{"compound": "CrNiF6", "space_group": "R-3, #148", "method": "r²SCAN", "cell volume per atom [Å3/atom]": 11.4}
{"compound": "Sr2MgSbAs", "space_group": "Cmc21", "method": "HSE06", "computed bandgap energy [eV]": 1.48}
{"compound": "BaSeS", "space_group": "Cmcm, #63", "method": "rev-vdW-DF2", "hole effective mass mh* harmonically averaged over directions [m_e]": 0.576}
{"compound": "TiOs2Si", "space_group": "Fm-3m, #225", "method": "HSE06", "cell volume per atom [Å3/atom]": 13.4}
{"compound": "wurtzite BeSe", "space_group": "P6_3mc, #186", "system": "sheared by +1.5% between the [1-100] and [11-20] axes", "method": "r²SCAN", "average distance from each atom to its closest neighbor [Å]": 2.230, "minimum first-shell distance around Be [Å]": 2.230, "distance from Be to its farthest first-shell neighbor [Å]": 2.246}
{"compound": "In3Ga2Tl2P7", "space_group": "R3m, #160", "method": "PBEsol", "bulk modulus [GPa]": 66}
{"compound": "PbLaAuSeTe2", "space_group": "Cmcm, #63", "method": "r²SCAN", "average electron effective mass [m_e]": 0.25}
{"compound": "CuPdZnGa", "space_group": "F-43m, #216", "method": "MACE-MPA-0 (machine-learned potential)", "ΔEf [eV atom⁻¹]": -0.33}